Simulation summary

Task: estimate the GLLB-SC result for TlAsS2 [P-1].
Answer: electron band mass 0.36 m_0

Q: What does rVV10 give for a neutral gallium vacancy (site 5 of 8) in Ga$_8$Te$_3$Se$_3$S$_2$ [Cm] (32-atom cell) (remark: doubtful)?
A: The M$_{tot}$ per cell is 0.172 μB and the highest spin moment of any atom is 0.030 μB.

Task: estimate the mBEEF result for HfCrRuAl intermetallic [F$\bar{4}$3m] (remark: doubtful).
Answer: electron band mass 0.47 m_0

Q: What does optB88-vdW give for a neutral rhodium vacancy in Ba$_8$Rh$_3$Ag intermetallic [R$\bar{3}$m] (24-atom cell)?
A: The density of states within about 0.4 eV of the Fermi energy is 0.667 states/eV per atom.

Q: What does rVV10 give for a sheet of V2MoSe6 [C2/m] (1 layer)?
A: The cleavage energy is 0.47 J/m².

Q: What does r²SCAN give for a neutral calcium vacancy in CaLaPd$_5$As$_2$ (calcium lanthanum palladium arsenide) [P4/mmm] (36-atom cell)?
A: The density of states within about 0.4 eV of the Fermi energy is 0.413 states/eV per atom.

Q: What does r2SCAN+SOC give for a (11$\bar{2}$0) slab of BaSbAs [P3m1] (12.0 Å film)?
A: The work function is 3.20 eV.

Task: estimate the HSE06 result for a (100) slab of CaRu$_2$As$_2$ (calcium ruthenium arsenide) [I4/mmm] (6.2 Å film).
Answer: computed band gap E$_g$ 0.00 eV

Q: What does SevenNet-0 (machine-learned potential) give for a neutral La vacancy in LaTiGe3 [P63/mmc] (30-atom cell, from the pure elements)?
A: The formation energy E$_f$ is 3.77 eV.

Task: estimate the PET-OMat-S (machine-learned potential) result for Zr4VN4 [I4/m].
Answer: lowest optical phonon frequency at Γ (imaginary shown as negative) 128.5 1/cm

Q: What does r2SCAN+D3(BJ) give for a substitutional iodine impurity at the tellurium site (site 2 of 3) in Ti$_2$Pt$_2$Se$_5$Te$_3$ [P3m1] (1 in 9)?
A: The substitution energy is 0.60 eV.

Q: What does r²SCAN give for a substitutional tin impurity at the niobium site (site 2 of 2) in Ta$_2$Nb$_3$VN$_6$ (tantalum niobium vanadium nitride) [P$\bar{6}$m2] (1 in 12)?
A: The substitution energy is 5.73 eV.